According to r2SCAN+rVV10, Ba1 La2 Se4 (space group I4̄2d) has a modulus of rigidity (G) of 32 GPa and a Young's modulus (Y) of 80 GPa.
At the DFT-r2SCAN level, B2 Ce3 N3 Ni2 (space group I4/mmm) (spin-paired calculation) shows a modulus of rigidity (G) of 94 GPa and a Young's modulus (Y) of 239 GPa.
At the DFT-r2SCAN level, Eu₂ReC₃H (space group Immm) shows a modulus of rigidity (G) of 69 GPa and a Young's modulus (Y) of 174 GPa.
At the DFT-r2SCAN level, lithium orthothiostannate (space group I4̄2m) shows a modulus of rigidity (G) of 15.3 GPa and a Young's modulus (Y) of 39 GPa.